Crystal; Space group; Case; Theory; Remark; IP [eV]
ScSbSe2Te; R3m; sheet, 1 layer; HSE06 hybrid DFT; doubtful; 6.30